The reaction Cl* + Hf(MeCp)2Me(OMe) → Me* + Hf(MeCp)2Cl(OMe) (Hf(MeCp)2Me(OMe) = methoxo(methyl)bis(methylcyclopentadienyl)hafnium) on chlorinated m-HfO2(-111) (2.3 terminal Cl/nm², 6.9 bridging Cl/nm²) (1.31 nm² supercell) was studied in r2SCAN+rVV10 (remark: includes the strain of a crowded layer), where its interatomic distance across the newly formed C–Hf bond in the relaxed product equals 2.25 angstrom.